DFT results

LDA run on rhombohedral ordered Hg0.25Zn0.75S (space group No. 160), neutral Zn vacancy (site 6 of 6), relative to the pure elements, supercell of 48 atoms (remark: doubtful: it includes the strain energy of another functional's geometry) finished: formation enthalpy = 3.8 eV
PET-OMat-S (machine-learned potential) run on cubic Cr4TaTi (space group No. 216), neutral Ti vacancy, relative to the pure elements, supercell of 24 atoms finished: formation enthalpy = 4.7 eV
r2SCAN run on monoclinic Si2C (space group No. 10), neutral C interstitial, supercell of 24 atoms, under silicon-rich conditions finished: formation enthalpy = 1.6 eV
MS-PBEl run on tetragonal In5PdZr (space group No. 123), neutral In interstitial, relative to the pure elements, supercell of 28 atoms (remark: doubtful: it includes the strain energy of another functional's geometry) finished: formation enthalpy = 2.0 eV